Crystal; Space group; Case; Theory; Remark; γ_surf [J/m²]
Ni6B5 (001) surface; C2/c; spin polarization neglected; r2SCAN; -; 1.78
chalcopyrite AgAlS2 (101) surface; -; -; r²SCAN+rVV10; -; 0.68
Li3TlCd6In2Te4Se8 (110) surface; P-4; -; r²SCAN+rVV10; -; 0.46
La3BC2O; Cmcm; (201) surface; r2SCAN; -; 0.95
Ti2SnN (10-10) surface; P63/mmc; -; r2SCAN; -; 1.22
Cu3PaTe4; P-43m; (311) surface; r²SCAN+rVV10; may be polar; 0.45
YThCu6Be4 (11-23) surface; P6/mmm; -; r2SCAN; -; 1.72
BeGaAsTe (01-15) surface; R3m; -; r2SCAN; may be polar; 0.80
ZrNi3P3 (105) surface; I4/mmm; spin polarization neglected; r2SCAN; -; 1.11
LaTe3 (001) surface; P21/m; -; vdW-DF-cx; -; 0.26
ordered Ta0.5Nb0.5 (110) surface; P42/mmc; -; r2SCAN; -; 2.49
Sc3Hf2B4N3 (10-10) surface; P63mc; -; r2SCAN; -; 2.89
Mo5SiAs2; I4/mcm; (001) surface; r2SCAN; -; 1.56
GdSc22AlTe12S24 (010) surface; Pmm2; -; r²SCAN+rVV10; -; 0.54
CaMgCd2S4 (100) surface; Pc; -; r2SCAN; -; 0.50
SrBi2O6 (2-1-11) surface; P-31m; -; r2SCAN; -; 0.82